Q: What does LDA (VWN) give for BaPd2As2 (space group P4/mmm)?
A: The density of states N(E) averaged over approximately E_F ± 0.2 eV is 0.483 states/eV per atom.

Task: estimate the rigid-ion Morse (force field) result for rutile titanium(IV) oxide (pressure: 4.5 GPa) (remark: without LO-TO splitting).
Answer: top zone-centre optical mode 907 1/cm
Experiment gives TiO2 (rutile, P42/mnm) at ambient pressure a highest zone-centre phonon of 826 cm⁻¹ (single crystal, B2g mode).

Q: What does r²SCAN give for cubic SrVO3 (space group Pm-3m) (in the ferromagnetic phase) (remark: doubtful)?
A: The formation enthalpy is -3.08 eV atom⁻¹.

Q: What does r²SCAN give for Hf2ZrSiO8 (space group I-4m2) (biaxial ε_∥ = +1.5%, (001) plane)?
A: The mean atomic volume is 12.2 Å^3/atom.

Task: estimate the GGA-PBEsol result for Hg2Cd2S3Se (space group P3m1).
Answer: mean atomic volume 26.0 Å^3/atom

Task: estimate the GGA-PBE result for ordered Ta0.5Nb0.5P (space group Imm2) (biaxial ε_∥ = +0.8%, (001) plane).
Answer: unit cell dimension a 3.358 Å, lattice parameter b 3.373 Å, c-axis lattice parameter 11.35 Å, volumetric mass density 8.671 g cm⁻³, avg. NN distance r_NN 2.542 Å and smallest first-neighbour distance of phosphorus 2.541 Å

Q: What does SCAN give for Hg7SeSTe5 (space group Cm) (biaxial ε_∥ = -0.75%, (001) plane)?
A: The strain energy is 0.877 meV atom⁻¹ and the direction-averaged in-plane stress σ_ip (positive for tension) is -0.558 GPa.

Task: estimate the GLLB-SC result for CaAl2HfO6 (space group Imm2) (+2.4% uniaxial strain parallel to [100]).
Answer: electron band mass 1.23 m_0